formula, case, theory, remark, result
amorphous SiO2 surface with an OH density of 4.1 nm⁻², "reaction [C2F3O2]* + Mo(CO)6 → [C2F3O2]Mo(CO)5* + CO at a full inhibitor layer of CF3COOH (bound by CF3COOH + OH* → C2O2F3* + H2O; 3.4 per nm²), 1.45 nm² cell, gas at 10 Pa", transition-state theory on rev-vdW-DF2//r²SCAN+rVV10, not checked against measurements; an unconfirmed saddle; one patch of a glass that a learned potential made; the slab has a lower form; with estimated vibrations, "Arrhenius activation energy Ea with the adsorbed state as initial state, T = 250 °C 1.44 eV; log10 of the rate constant from the adsorbed state in s⁻¹ at 250 °C -1.1; log10 of the rate constant of the reverse reaction in s⁻¹ at 250 °C 8.5; log10 γ (γ = reaction probability per collision) at 250 °C -14.4"
amorphous Si3N4 with 4.3 NH2 and 4.3 NH per nm², "reaction C5HF6O2* + H2 → Hhfac + H* at a full inhibitor layer of hexafluoroacetylacetone (enol) (bound by Hhfac + NH2* → C5HO2F6* + NH3; 1.7 per nm²), 1.16 nm² cell, gas at 10 Pa", transition-state theory on r²SCAN+rVV10, this method missed its lab check on layers' densities and losses; its edge-sharing tetrahedra may be unusually reactive; one patch of a glass that a learned potential made; the slab has a lower form, "Arrhenius activation energy Ea with the adsorbed state as initial state, T = 250 °C 1.97 eV; lg(A/s⁻¹) for the forward reaction of the adsorbed reactant, T = 250 °C 8.9; log10 of the rate constant from the adsorbed state in s⁻¹ at 250 °C -10.1; log10 of the rate constant of the reverse reaction in s⁻¹ at 250 °C -0.3; Ea,des of the gaseous product at 250 °C (Arrhenius) 0.58 eV; log10 of the pre-exponential factor for product desorption in s⁻¹ at 250 °C 17.5"
"TiN (100), bare", "reaction [C4H9N]H* + Ru(EtCp)2 → [C4H9N]Ru(EtCp)* + EtCpH (Ru(EtCp)2 = bis(ethylcyclopentadienyl)ruthenium) at a full inhibitor layer of butylamine (bound by BuNH2 → C4H10N* + ½ H2; 5.6 per nm²), less one molecule per cell,, 1.78 nm² cell, gas at 10 Pa", transition-state theory on rev-vdW-DF2//r²SCAN+rVV10, "not checked against measurements; a lower path may exist; from a constrained structure, not a true saddle; with estimated vibrations", "Arrhenius activation energy Ea with the adsorbed state as initial state, T = 250 °C 6.31 eV; log10 of the rate constant from the adsorbed state in s⁻¹ at 250 °C -47.3; log10 γ (γ = reaction probability per collision) at 250 °C -59.1"
"amorphous Al2O3 with 7.2 OH per nm², carrying the product of MoCl5 → MoCl4* + Cl* (with one of the surface's O pulled off it and onto the Mo in the product's settled form, so that the unit has no bond to the surface)", "reaction MoOCl4* + H2 → MoHOCl3* + HCl, 1.11 nm² cell, gas at 10 Pa", transition-state theory on optB88-vdW//r²SCAN+rVV10, not checked against measurements; one patch of a glass that a learned potential made; the precursor's own reaction is doubtful; the slab has a lower form, "Arrhenius activation energy Ea with the adsorbed state as initial state, T = 250 °C 1.01 eV; log10 of the rate constant from the adsorbed state in s⁻¹ at 250 °C -0.1; log10 of the rate constant of the reverse reaction in s⁻¹ at 250 °C 11.1; Ea,des of the gaseous product at 250 °C (Arrhenius) 0.51 eV; log10 of the desorption rate constant of the gaseous product in s⁻¹ at 250 °C 10.4; log10 γ (γ = reaction probability per collision) at 250 °C -12.9"